Computed values

Compound  Space group  Case  Method  Result
Ga6N2P3As  P3m1, No. 156  +2% equibiaxial strain in (0001)  DFT (PBEsol)  frequency of the lowest Γ-point optical mode (negative values denote imaginary frequencies) 43.39 cm^-1
CsLiZnO2  I-4m2, No. 119  -  DFT (r2SCAN)  mean atomic volume 15.2 Å3/atom
Hg3BeSe2Te2  R3m, No. 160  -  DFT (r2SCAN)  frequency of the lowest Γ-point optical mode (negative values denote imaginary frequencies) 14.12 cm^-1
MgCdZn3S5  R3m, No. 160  -  DFT (LDA)  calculated band gap 1.62 eV
Sc3HfN4  Cmmm, No. 65  -  MACE-MPA-0 (machine-learned potential)  formation enthalpy -2.01 eV per atom
ScVO4 (scandium vanadate)  Cmcm, No. 63  -  DFT (r2SCAN)  E − E(I41/amd) 15.96 meV per atom
BiTeF  P6_3mc, No. 186  -  DFT (LDA)  directional harmonic mean hole mass ⟨1/mh*⟩⁻¹ 0.520 m₀
TaMn4Os  F-43m  -  PET-OMat-S (machine-learned potential)  formation enthalpy -0.18 eV per atom
Zn2Y2Cu2As3P  Cm  +1% biaxial strain in the (001) plane  hybrid DFT (HSE06)  mean atomic volume 19.5 Å3/atom
Ti3Bi  Pm-3n, No. 223  -  r2SCAN+rVV10  mean atomic volume 18.3 Å3/atom
Au3NbSe4  P-43m  -  PET-MAD-S 1.6 (machine-learned potential)  mean atomic volume 27.1 Å3/atom
Cd2Zn4SeS5  P1, No. 1  +3% strain applied along the [001] axis  DFT (PBEsol)  strain energy per atom 4.536 meV per atom; uniaxial tensile stress (negative in compression) 2.310 GPa